Simulation summary

1. SnS2 (P42/mnm): PBE+D3(BJ) cell volume per atom 23.3 A^3/atom
2. barium bismuth tantalum oxide Ba2BiTaO6 (P4/mmm): DFT (r2SCAN) cell volume per atom 15.8 A^3/atom
3. tin iron niobium oxide Sn2FeNbO6 (P4/mmm): SevenNet-0 (machine-learned potential) (remark: not the ground state) cell volume per atom 13.1 A^3/atom
4. Al8N5P3 (P3m1): PET-OMat-S (machine-learned potential) bulk modulus K 123 GPa
5. VZn3 intermetallic (Pm-3m), (001)-plane biaxial strain: -3%: DFT (PBEsol) near-Fermi-level density of states (DOS, window half-width ≈ 0.2 eV) 0.489 states/eV per atom, Fermi-surface average of v_F 3.569 10⁵ m/s
6. ordered NiGe0.25Si0.75 (R3), (10-10)-plane biaxial strain: +1.5%: DFT (PBE) near-Fermi-level density of states (DOS, window half-width ≈ 0.2 eV) 0.374 states/eV per atom, energy relative to the unstrained structure 3.615 meV/atom, average in-plane stress (tensile positive) 3.151 GPa
7. nickel phosphide NiP (P63/mmc), with the lattice vectors of NiAs: AM05 magnetic moment per atom 0.00 μB per atom
8. potassium cadmium fluoride KCdF3 (Pm-3m), with the lattice vectors of KZnF3: PBEsol+D3(BJ) (remark: without LO-TO splitting) ω_max(Γ) 742 1/cm
9. TaGe (P63/mmc): DFT (PBE) (remark: without LO-TO splitting) ω_max(Γ) 294 1/cm
10. manganese vanadium bismuth antimonide MnVBiSb (P3m1), at 2 gigapascals: revTPSS magnetic moment per atom 1.14 μB per atom
11. EuCo2Ga3 (Cmcm): PBE+U largest atomic spin magnetic moment 6.740 μ_B
12. In2TeSe (R3m), at 2 GPa: PBE+D3(BJ) cell volume per atom 30.0 A^3/atom
13. WSeTe, sheet, +2.4% biaxial strain in its plane: r²SCAN+rVV10 electron affinity (EA) 3.94 eV
14. HgCd2S2Se (P3m1), at 0.5 gigapascals: HSE06@PBE theoretical minimum direct energy gap 0.960 eV
15. Ag3CuIn8 intermetallic (C222), (001)-plane biaxial strain: -3%: DFT (r2SCAN) cell volume per atom 20.8 A^3/atom
16. scandium indium gallium oxide ScInGa2O6 (R3), R3 ordered phase, 46% dissimilar pairs: DFT (LDA) (remark: doubtful: it includes the strain energy of another functional's geometry) formation enthalpy -2.49 eV per atom